compound, symmetry, method, result
AgAsS, Pnma, DFT-r2SCAN, effective mass of electrons along the crystallographic b axis 0.12 m₀; electron effective mass m_e* along the c direction 0.83 m₀; electron effective mass along a 1.1 m₀
ZrS₂, "P2₁/m, no. 11", DFT-r2SCAN, volume per atom 20.6 Å³/atom
MgHgSi2As4, I-4, DFT-r2SCAN, B/G ratio 2.00; longitudinal acoustic velocity 4.69 km s⁻¹; S-wave velocity V_S 2.57 km s⁻¹; average speed of sound 2.86 km s⁻¹; θ_Debye 297 K; amorphous limit of the lattice thermal conductivity 0.66 W m⁻¹ K⁻¹
Ba6MgZn5, Cmmm, DFT-r2SCAN, spectral position of the reflectivity minimum 660 nm; reflectivity at the bottom of the spectral dip 49 %